Simulation summary

Tl<sub>3</sub>SbS<sub>3</sub> (space group R3m), hole-type charge carriers / r2SCAN with spin–orbit coupling (remark: The undoped crystal's own electrons and holes change the coefficient by 10 μV/K or more up to 10¹⁸ per cm³ at 900 K, and the second set's often at heavier doping and lower temperature too. Those values hang on the gap, and on giving electrons and holes the same relaxation time. r2SCAN usually makes a gap too narrow. HSE06 gives these bands a gap of 1.58 eV) / S (600 K, doping 1e+18 cm⁻³) 677 μV/K / S (600 K, doping 1e+19 cm⁻³) 480 μV/K / S (600 K, doping 1e+20 cm⁻³) 291 μV/K / S (600 K, doping 1e+21 cm⁻³) 145 μV/K
UB<sub>2</sub>O<sub>6</sub> (space group C2/c), hole-type charge carriers / HSE06 with spin–orbit coupling / S (600 K, doping 1e+18 cm⁻³) 770 μV/K / S (600 K, doping 1e+19 cm⁻³) 571 μV/K / S (600 K, doping 1e+20 cm⁻³) 374 μV/K / S (600 K, doping 1e+21 cm⁻³) 182 μV/K
beta-K<sub>2</sub>Hg<sub>3</sub>Ge<sub>2</sub>S<sub>8</sub>, hole-type charge carriers / HSE06 with spin–orbit coupling / S (600 K, doping 1e+18 cm⁻³) 553 μV/K / S (600 K, doping 1e+19 cm⁻³) 356 μV/K / S (600 K, doping 1e+20 cm⁻³) 172 μV/K / S (600 K, doping 1e+21 cm⁻³) 55 μV/K
LaCuSn (space group P63/mmc), holes / HSE06 with spin–orbit coupling / S (600 K, doping 1e+18 cm⁻³) -19 μV/K / S (600 K, doping 1e+19 cm⁻³) -19 μV/K / S (600 K, doping 1e+20 cm⁻³) -18 μV/K / S (600 K, doping 1e+21 cm⁻³) 5 μV/K
Ba2YTaO6 (space group I4/m), electrons / r2SCAN with spin–orbit coupling / S (600 K, doping 1e+18 cm⁻³) -688 μV/K / S (600 K, doping 1e+19 cm⁻³) -490 μV/K / S (600 K, doping 1e+20 cm⁻³) -298 μV/K / S (600 K, doping 1e+21 cm⁻³) -130 μV/K
SrAl<sub>2</sub>H<sub>2</sub> (space group P-3m1), electron transport / HSE06 with spin–orbit coupling / S (600 K, doping 1e+18 cm⁻³) -32 μV/K / S (600 K, doping 1e+19 cm⁻³) -35 μV/K / S (600 K, doping 1e+20 cm⁻³) -53 μV/K / S (600 K, doping 1e+21 cm⁻³) -44 μV/K
Hf<sub>3</sub>Pt<sub>4</sub>Bi<sub>2</sub>Sb<sub>2</sub> (space group I-42m), electron transport / HSE06 with spin–orbit coupling / S (600 K, doping 1e+18 cm⁻³) -441 μV/K / S (600 K, doping 1e+19 cm⁻³) -249 μV/K / S (600 K, doping 1e+20 cm⁻³) -92 μV/K
BiCuW<sub>2</sub>O<sub>8</sub> (space group P-1), hole-type charge carriers / r2SCAN with spin–orbit coupling (remark: The undoped crystal's own electrons and holes change the coefficient by 10 μV/K or more up to 10¹⁸ per cm³ at 600 K and up to 10¹⁹ at 900 K, and the second set's often at heavier doping and lower temperature too. Those values, of which some even have their sign reversed, hang on the gap, and on giving electrons and holes the same relaxation time. r2SCAN usually makes a gap too narrow. HSE06 gives these bands a gap of 1.81 eV; The holes are so heavy that they may hop rather than move in bands, which the calculation assumes) / S (600 K, doping 1e+18 cm⁻³) 719 μV/K / S (600 K, doping 1e+19 cm⁻³) 574 μV/K / S (600 K, doping 1e+20 cm⁻³) 375 μV/K / S (600 K, doping 1e+21 cm⁻³) 176 μV/K
alpha-alane (AlH<sub>3</sub>), hole-type charge carriers / r2SCAN with spin–orbit coupling / S (600 K, doping 1e+18 cm⁻³) 870 μV/K / S (600 K, doping 1e+19 cm⁻³) 672 μV/K / S (600 K, doping 1e+20 cm⁻³) 473 μV/K / S (600 K, doping 1e+21 cm⁻³) 274 μV/K
LiNb<sub>3</sub>O<sub>8</sub> (space group P2<sub>1</sub>/c), electron transport / HSE06 with spin–orbit coupling / S (600 K, doping 1e+18 cm⁻³) -762 μV/K / S (600 K, doping 1e+19 cm⁻³) -564 μV/K / S (600 K, doping 1e+20 cm⁻³) -366 μV/K / S (600 K, doping 1e+21 cm⁻³) -174 μV/K
stannite Cu<sub>2</sub>CdSnS<sub>4</sub> (space group I-42m), hole-type charge carriers / r2SCAN with spin–orbit coupling (remark: The undoped crystal's own electrons and holes change the coefficient by 10 μV/K or more up to 10¹⁸ per cm³ at 300 K, up to 10¹⁹ at 600 K and up to 10²⁰ at 900 K, and the second set's often at heavier doping and lower temperature too. Those values, of which some even have their sign reversed, hang on the gap, and on giving electrons and holes the same relaxation time. r2SCAN usually makes a gap too narrow. HSE06 gives these bands a gap of 1.07 eV) / S (600 K, doping 1e+18 cm⁻³) -107 μV/K / S (600 K, doping 1e+19 cm⁻³) 362 μV/K / S (600 K, doping 1e+20 cm⁻³) 305 μV/K / S (600 K, doping 1e+21 cm⁻³) 134 μV/K
Zr2InC MAX phase (space group P63/mmc), holes / r2SCAN with spin–orbit coupling (remark: The undoped crystal's own electrons and holes change the coefficient by 10 μV/K or more up to 10²¹ per cm³ at 300 K, up to 10²¹ at 600 K and up to 10²¹ at 900 K, and the second set's often at heavier doping and lower temperature too. Those values hang on the overlap, and on giving electrons and holes the same relaxation time. r2SCAN can close a real gap. HSE06 gives these bands no gap) / S (600 K, doping 1e+18 cm⁻³) 8 μV/K / S (600 K, doping 1e+19 cm⁻³) 8 μV/K / S (600 K, doping 1e+20 cm⁻³) 8 μV/K / S (600 K, doping 1e+21 cm⁻³) 10 μV/K
Ca<sub>2</sub>WO<sub>5</sub> (space group C2), electron transport / HSE06 with spin–orbit coupling / S (600 K, doping 1e+18 cm⁻³) -738 μV/K / S (600 K, doping 1e+19 cm⁻³) -539 μV/K / S (600 K, doping 1e+20 cm⁻³) -342 μV/K / S (600 K, doping 1e+21 cm⁻³) -154 μV/K
InMo<sub>3</sub>Te<sub>3</sub> (space group P6<sub>3</sub>/m), electron transport / r2SCAN with spin–orbit coupling (remark: The undoped crystal's own electrons and holes change the coefficient by 10 μV/K or more up to 10²⁰ per cm³ at 300 K, up to 10²¹ at 600 K and up to 10²¹ at 900 K, and the second set's often at heavier doping and lower temperature too. Those values, of which some even have their sign reversed, hang on the overlap, and on giving electrons and holes the same relaxation time. r2SCAN can close a real gap) / S (600 K, doping 1e+18 cm⁻³) 2 μV/K / S (600 K, doping 1e+19 cm⁻³) 2 μV/K / S (600 K, doping 1e+20 cm⁻³) -2 μV/K / S (600 K, doping 1e+21 cm⁻³) -15 μV/K
CsLiN<sub>2</sub>H<sub>4</sub>S<sub>2</sub>O<sub>6</sub> (space group P-1), electron transport / HSE06 with spin–orbit coupling / S (600 K, doping 1e+18 cm⁻³) -500 μV/K / S (600 K, doping 1e+19 cm⁻³) -304 μV/K / S (600 K, doping 1e+20 cm⁻³) -129 μV/K
alpha-Zn<sub>3</sub>(BO<sub>3</sub>)(PO<sub>4</sub>), electron transport / r2SCAN with spin–orbit coupling / S (600 K, doping 1e+18 cm⁻³) -479 μV/K / S (600 K, doping 1e+19 cm⁻³) -284 μV/K / S (600 K, doping 1e+20 cm⁻³) -114 μV/K
CaSn<sub>2</sub>Se<sub>3</sub> (space group Immm), hole-type charge carriers / r2SCAN with spin–orbit coupling (remark: The undoped crystal's own electrons and holes change the coefficient by 10 μV/K or more up to 10¹⁹ per cm³ at 900 K, and the second set's often at heavier doping and lower temperature too. Those values hang on the gap, and on giving electrons and holes the same relaxation time. r2SCAN usually makes a gap too narrow. HSE06 gives these bands a gap of 0.72 eV) / S (600 K, doping 1e+18 cm⁻³) 425 μV/K / S (600 K, doping 1e+19 cm⁻³) 246 μV/K / S (600 K, doping 1e+20 cm⁻³) 116 μV/K / S (600 K, doping 1e+21 cm⁻³) 78 μV/K
CaMg<sub>2</sub>F<sub>6</sub> (space group C2/m), electron transport / HSE06 with spin–orbit coupling / S (600 K, doping 1e+18 cm⁻³) -513 μV/K / S (600 K, doping 1e+19 cm⁻³) -317 μV/K / S (600 K, doping 1e+20 cm⁻³) -139 μV/K
iridium zinc boride (Ir2ZnB2) (space group I4/mmm, no. 139), electrons as charge carriers / r2SCAN with spin–orbit coupling (remark: The undoped crystal's own electrons and holes change the coefficient by 10 μV/K or more up to 10²¹ per cm³ at 300 K, up to 10²¹ at 600 K and up to 10²¹ at 900 K, and the second set's often at heavier doping and lower temperature too. Those values, of which some even have their sign reversed, hang on the overlap, and on giving electrons and holes the same relaxation time. r2SCAN can close a real gap. HSE06 gives these bands no gap) / S (600 K, doping 1e+18 cm⁻³) 8 μV/K / S (600 K, doping 1e+19 cm⁻³) 8 μV/K / S (600 K, doping 1e+20 cm⁻³) 6 μV/K / S (600 K, doping 1e+21 cm⁻³) -17 μV/K
Bi3AsSe3 (space group P21/m), electrons / r2SCAN with spin–orbit coupling (remark: The undoped crystal's own electrons and holes change the coefficient by 10 μV/K or more up to 10¹⁹ per cm³ at 300 K, up to 10¹⁹ at 600 K and up to 10²⁰ at 900 K, and the second set's often at heavier doping and lower temperature too. Those values hang on the gap, and on giving electrons and holes the same relaxation time. r2SCAN usually makes a gap too narrow. HSE06 gives these bands a gap of 0.04 eV) / S (600 K, doping 1e+18 cm⁻³) -43 μV/K / S (600 K, doping 1e+19 cm⁻³) -93 μV/K / S (600 K, doping 1e+20 cm⁻³) -137 μV/K / S (600 K, doping 1e+21 cm⁻³) -61 μV/K
Cu<sub>2</sub>CdSnTe<sub>2</sub>Se<sub>2</sub> (space group Fmm2), electron transport / r2SCAN with spin–orbit coupling (remark: The undoped crystal's own electrons and holes change the coefficient by 10 μV/K or more up to 10¹⁹ per cm³ at 300 K, up to 10¹⁹ at 600 K and up to 10²⁰ at 900 K, and the second set's often at heavier doping and lower temperature too. Those values hang on the overlap, and on giving electrons and holes the same relaxation time. r2SCAN can close a real gap. HSE06 gives these bands a gap of 0.39 eV) / S (600 K, doping 1e+18 cm⁻³) -37 μV/K / S (600 K, doping 1e+19 cm⁻³) -60 μV/K / S (600 K, doping 1e+20 cm⁻³) -83 μV/K
YbMgNiH<sub>4</sub> (space group P2<sub>1</sub>3), electron transport / HSE06 with spin–orbit coupling / S (600 K, doping 1e+18 cm⁻³) -760 μV/K / S (600 K, doping 1e+19 cm⁻³) -561 μV/K / S (600 K, doping 1e+20 cm⁻³) -364 μV/K / S (600 K, doping 1e+21 cm⁻³) -170 μV/K
HgZnO<sub>2</sub> (space group R-3m), electron transport / HSE06 with spin–orbit coupling / S (600 K, doping 1e+18 cm⁻³) -547 μV/K / S (600 K, doping 1e+19 cm⁻³) -356 μV/K / S (600 K, doping 1e+20 cm⁻³) -209 μV/K / S (600 K, doping 1e+21 cm⁻³) -87 μV/K
LaAs2 (space group P21/c), holes / HSE06 with spin–orbit coupling / S (600 K, doping 1e+18 cm⁻³) 149 μV/K / S (600 K, doping 1e+19 cm⁻³) 332 μV/K / S (600 K, doping 1e+20 cm⁻³) 164 μV/K / S (600 K, doping 1e+21 cm⁻³) 57 μV/K
MgMo2O7 (space group P21), holes / r2SCAN with spin–orbit coupling (remark: The holes are so heavy that they may hop rather than move in bands, which the calculation assumes) / S (600 K, doping 1e+18 cm⁻³) 855 μV/K / S (600 K, doping 1e+19 cm⁻³) 656 μV/K / S (600 K, doping 1e+20 cm⁻³) 458 μV/K / S (600 K, doping 1e+21 cm⁻³) 257 μV/K
CuZn<sub>2</sub>AlS<sub>4</sub> (space group I-42m), electron transport / r2SCAN with spin–orbit coupling / S (600 K, doping 1e+18 cm⁻³) -392 μV/K / S (600 K, doping 1e+19 cm⁻³) -203 μV/K / S (600 K, doping 1e+20 cm⁻³) -68 μV/K
BiScO<sub>3</sub> (space group Pnma), hole-type charge carriers / HSE06 with spin–orbit coupling / S (600 K, doping 1e+18 cm⁻³) 769 μV/K / S (600 K, doping 1e+19 cm⁻³) 571 μV/K / S (600 K, doping 1e+20 cm⁻³) 373 μV/K / S (600 K, doping 1e+21 cm⁻³) 178 μV/K
BaZnB<sub>2</sub>O<sub>5</sub> (space group C2), hole-type charge carriers / HSE06 with spin–orbit coupling / S (600 K, doping 1e+18 cm⁻³) 793 μV/K / S (600 K, doping 1e+19 cm⁻³) 595 μV/K / S (600 K, doping 1e+20 cm⁻³) 397 μV/K / S (600 K, doping 1e+21 cm⁻³) 199 μV/K
CsAgCl<sub>3</sub> (space group I4/mmm), electron transport / r2SCAN with spin–orbit coupling (remark: The undoped crystal's own electrons and holes change the coefficient by 10 μV/K or more up to 10²¹ per cm³ at 300 K, up to 10²¹ at 600 K and up to 10²¹ at 900 K, and the second set's often at heavier doping and lower temperature too. Those values hang on the overlap, and on giving electrons and holes the same relaxation time. r2SCAN can close a real gap. HSE06 gives these bands no gap) / S (600 K, doping 1e+18 cm⁻³) -15 μV/K / S (600 K, doping 1e+19 cm⁻³) -15 μV/K / S (600 K, doping 1e+20 cm⁻³) -16 μV/K / S (600 K, doping 1e+21 cm⁻³) -15 μV/K
BiCuS (space group P1), electron transport / r2SCAN with spin–orbit coupling (remark: The undoped crystal's own electrons and holes change the coefficient by 10 μV/K or more up to 10²⁰ per cm³ at 300 K, up to 10²¹ at 600 K and up to 10²¹ at 900 K, and the second set's often at heavier doping and lower temperature too. Those values, of which some even have their sign reversed, hang on the overlap, and on giving electrons and holes the same relaxation time. r2SCAN can close a real gap. HSE06 gives these bands no gap) / S (600 K, doping 1e+18 cm⁻³) 2 μV/K / S (600 K, doping 1e+19 cm⁻³) 1 μV/K / S (600 K, doping 1e+20 cm⁻³) -2 μV/K / S (600 K, doping 1e+21 cm⁻³) -35 μV/K
AgCuCdSiS4 (space group I-4), electrons / r2SCAN with spin–orbit coupling / S (600 K, doping 1e+18 cm⁻³) -390 μV/K / S (600 K, doping 1e+19 cm⁻³) -202 μV/K / S (600 K, doping 1e+20 cm⁻³) -68 μV/K
YSbF<sub>8</sub> (space group P2<sub>1</sub>/m), electron transport / r2SCAN with spin–orbit coupling / S (600 K, doping 1e+18 cm⁻³) -576 μV/K / S (600 K, doping 1e+19 cm⁻³) -378 μV/K / S (600 K, doping 1e+20 cm⁻³) -191 μV/K / S (600 K, doping 1e+21 cm⁻³) -58 μV/K